C₁₆H₁₂N₈Se₂ in No. 2
functional: rVV10
remark: doubtful
electron band mass: 6.31 m_e

ordered Hg₀.₂₅Zn₀.₇₅Se in No. 115
functional: HSEsol
electron band mass: 0.10 m_e